[transition-state theory on HSE06-D3(BJ)//r²SCAN+rVV10] amorphous HfO2 surface with an OH density of 6.7 nm⁻², tetraisopropoxohafnium adsorbed on a full inhibitor layer of aniline (bound by aniline + OH* → C6H6N* + H2O; 4.2 per nm²), surface cell area 1.19 nm², p = 10 Pa (remark: not checked against measurements; crowded by its periodic images; one patch of a glass that a learned potential made; with estimated vibrations): log10 of the equilibrium fractional coverage by the intact molecule, ignoring reactions (250 °C) = -6.8